When Ga2Te3 (P21/c) is calculated with r2SCAN+rVV10, the mean electron effective mass is 1.00 electron masses. In experiments on Ga2Te3 (α, cubic, F-43m), the electron mass is 0.39 m_e.

When C18H24N2O10S2 (P-1) is calculated with r2SCAN+rVV10, the mean electron effective mass is 4.50 electron masses.

When KLiMoO4·H2O (#61) is calculated with r2SCAN, the mean electron effective mass is 15.00 electron masses.

When Sn2Se3 (#62) is calculated with r2SCAN+rVV10, the mean electron effective mass is 0.60 electron masses.

We ran HSE06 on Bi2MnSe4 (#12) and found that its mean electron effective mass is 0.29 electron masses.

When Cs2MgZnF6 (R-3m) is calculated with r2SCAN, the mean electron effective mass is 0.57 electron masses.

When KGeICl2 (#11) is calculated with r2SCAN+rVV10, the mean electron effective mass is 0.33 electron masses.

We ran r2SCAN+rVV10 on Na3PmAc2Te6 (#12) and found that its mean electron effective mass is 0.47 electron masses.

When SrCaPdO3 (C2/m) is calculated with r2SCAN, the mean electron effective mass is 0.50 electron masses.

We ran r2SCAN+rVV10 on Ca6AsP2Cl3 (#12) and found that its mean electron effective mass is 0.48 electron masses.

When C8H18N8O4S2 (#14) is calculated with r2SCAN+rVV10, the mean electron effective mass is 5.70 electron masses.

When CsK4GaO4 (#61) is calculated with r2SCAN, the mean electron effective mass is 0.43 electron masses.

When CdIrBr6 (C2/m) is calculated with r2SCAN+rVV10, the mean electron effective mass is 8.10 electron masses.

When SrIn2(P2O7)2 (#15) is calculated with r2SCAN, the mean electron effective mass is 0.54 electron masses.

When Ba4CaSe5 (R-3m) is calculated with r2SCAN+rVV10, the mean electron effective mass is 0.43 electron masses.

When Ra2SrS3 (P-3m1) is calculated with r2SCAN+rVV10, the mean electron effective mass is 0.45 electron masses.